| crystal | symmetry | case | method | remark | result |
|---|---|---|---|---|---|
| C15 ZrMo2 | Fd-3m | Ta substituting for Zr, 1 in 8 | PBEsol | - | density of states within about 0.4 eV of the Fermi level 0.622 states/eV per atom |
| ordered Ga₂.₅Al₀.₅N₂P | P3m1 | - | PW91 | - | density of states within about 0.4 eV of the Fermi level 0.066 states/eV per atom |
| Ti₃HfCN₃ | R3m | V_{N}⁰ (site 3 of 3), supercell of 32 atoms | optB88-vdW | - | density of states within about 0.4 eV of the Fermi level 0.381 states/eV per atom |
| TiTaAl₆ | P4/mmm | Nb_{Ta}, on 1 of 4 sublattice sites | r2SCAN | - | density of states within about 0.4 eV of the Fermi level 0.293 states/eV per atom |
| LiIn | Pm-3m | - | PBEsol | - | density of states within about 0.4 eV of the Fermi level 0.306 states/eV per atom |
| ScTaB4 | Pmmm | - | optB88-vdW | - | density of states within about 0.4 eV of the Fermi level 0.115 states/eV per atom |
| beta-CoAl | - | Oᵢ⁰, supercell of 32 atoms | PBEsol | - | density of states within about 0.4 eV of the Fermi level 0.446 states/eV per atom |
| TaWN₂ | P-6m2 | V_{W}⁰, supercell of 36 atoms | PBEsol | - | density of states within about 0.4 eV of the Fermi level 0.192 states/eV per atom |
| YAu₄Ag | F-43m | Pd_{Au}, on 1 of 16 sublattice sites | SCAN | - | density of states within about 0.4 eV of the Fermi level 0.433 states/eV per atom |
| PdAu | R-3m | Pt_{Au}, 12.5% platinum-substituted, +1% equibiaxial strain in (0001) ∥ cubic {111} | LDA | doubtful | density of states within about 0.4 eV of the Fermi level 0.830 states/eV per atom |
| LaRu₃Si₂ | P6/mmm | Sb_{Si}, 25% Sb substitution | PBEsol | doubtful: the average over energy may be far from the value at the Fermi level itself, and can even change the other way | density of states within about 0.4 eV of the Fermi level 0.819 states/eV per atom |
| NiAl₂ | P-3m1 | Hᵢ⁰, supercell of 27 atoms | WC | - | density of states within about 0.4 eV of the Fermi level 0.406 states/eV per atom |
| ordered W₀.₂₅Mo₀.₇₅S₀.₂₅Te₁.₇₅ | Pm | V_{Te}⁰ (site 4 of 7), supercell of 48 atoms | r2SCAN | - | density of states within about 0.4 eV of the Fermi level 0.314 states/eV per atom |
| TiMo | Pm-3m | Ta_{Mo}, on 1 of 16 sublattice sites | PBE | - | density of states within about 0.4 eV of the Fermi level 1.432 states/eV per atom |
| Ta₂NbN₃ | P-6 | - | PBEsol | - | density of states within about 0.4 eV of the Fermi level 0.117 states/eV per atom |
| MoAl₂ | P4/mmm | V_{Al}⁰, +0.75% biaxial strain in the (001) plane, 48-atom supercell | r2SCAN | - | density of states within about 0.4 eV of the Fermi level 0.465 states/eV per atom |
| TaMoS2Se2 | P3m1 | Bi substituting for Se (next to 3 Mo), 1 in 8 | PBE+D3(BJ) | - | density of states within about 0.4 eV of the Fermi level 0.494 states/eV per atom |
| TaVH | Fdd2 | - | PBE | - | density of states within about 0.4 eV of the Fermi level 0.627 states/eV per atom |
| In3PSb2 | P3m1 | Te substituting for Sb (site 1 of 2), 1 in 8 | PBE+SOC | - | density of states within about 0.4 eV of the Fermi level 0.129 states/eV per atom |
| ordered Mg₀.₅Cd₀.₅Se₀.₂₅Te₀.₇₅ | Pmmm | V_{Se}⁰, supercell of 32 atoms | r²SCAN+D3(BJ)-ATM | - | density of states within about 0.4 eV of the Fermi level 0.103 states/eV per atom |
| EuCd2As2 | P-3m1 | Y substituting for Eu, 1 in 6 | r2SCAN | - | density of states within about 0.4 eV of the Fermi level 0.338 states/eV per atom; spin polarisation near the Fermi level 58.11 %; net spin moment of the cell 35.57 μB; largest spin moment on one atom 6.855 μB |
| VN | P63/mmc | O substituting for N, 5.56% O | PBEsol | - | density of states within about 0.4 eV of the Fermi level 0.378 states/eV per atom |
| RuPt | R-3m | Pd_{Ru}, in-plane biaxial strain of +1%, (0001) orientation (pseudocubic {111}), 1-in-16 substitution | r2SCAN | - | density of states within about 0.4 eV of the Fermi level 1.228 states/eV per atom |
| Si₂CGe | P-4m2 | P_{C}, on 1 of 8 sublattice sites | PBEsol | - | density of states within about 0.4 eV of the Fermi level 0.129 states/eV per atom |